{"formula": "Mg4ZnO5", "sg": "R-3m", "case": "Au_Zn, substitution level 1/4", "xc": "PBEsol", "substitution energy [eV]": 4.78}
{"formula": "ZrSiC2", "sg": "R3m", "case": "N_C (next to 1 Si), at a (0001) biaxial strain of +3.6% (ordered structure's axes), site fraction 1/14", "xc": "HSE06", "calculated largest spacing between adjacent energy levels near the Fermi level [eV]": 1.790, "calculated HOMO-LUMO energy gap ΔEHL [eV]": 0.000, "total spin magnetic moment of the cell [μB]": 1, "highest spin moment of any atom [μB]": 0.069}
{"formula": "WMoO6", "sg": "Pm", "case": "Ta_W, substitution level 1/4", "xc": "rVV10", "total spin magnetic moment of the cell [μB]": 1, "highest spin moment of any atom [μB]": 0.499}
{"formula": "(11-20)-oriented HgZnS2 surface", "sg": "P3m1", "case": "3.9 Å thick", "xc": "PBE", "conduction band minimum below the vacuum level [eV]": 3.81}
{"formula": "Pd4S", "sg": "P-421c", "case": "(100) surface, 10.2 Å film", "xc": "PBEsol", "surface energy γ [J/m^2]": 1.67}
{"formula": "Mo2S3Te", "sg": "Cm", "case": "sheet, 1 layer", "xc": "LDA", "CBM effective mass [m₀]": 0.50}
{"formula": "Hf6CoNi3Si6", "sg": "Cm", "xc": "r2SCAN", "average bond length from Co to its 4 closest atoms [Å]": 2.298, "average bond length from Ni to its 4 closest atoms [Å]": 2.318}
{"formula": "hP12-tungsten diboride", "case": "P_B (site 2 of 3), substitution level 1/32", "xc": "r2SCAN", "near-Fermi-level density of states (DOS, window half-width ≈ 0.4 eV) [states/eV per atom]": 0.279}
{"formula": "CoNiSi4", "sg": "P4/mmm", "case": "Pt_Ni, substitution level 1/4", "xc": "PET-OMat-S (machine-learned potential)", "substitution energy [eV]": -0.01}
{"formula": "(010)-oriented InGaN2 surface", "sg": "Cm", "case": "5.0 Å thick", "xc": "vdW-DF2", "conduction band minimum below the vacuum level [eV]": 4.99}
{"formula": "(11-20)-oriented NiCu3 surface", "sg": "R-3m", "case": "3.7 Å thick", "xc": "PBE", "calculated energy band gap [eV]": 0.00, "expt.": "bulk Cu0.75Ni0.25 (alloy, Fm-3m): band gap 0 eV (metallic, no gap)"}
{"formula": "SnCd2Se2Te", "sg": "P3m1", "case": "P_Se (next to 3 Cd and 3 Sn), substitution level 1/8", "xc": "PBE", "remark": "doubtful: it includes the strain energy of another functional's geometry", "substitution energy [eV]": 1.16}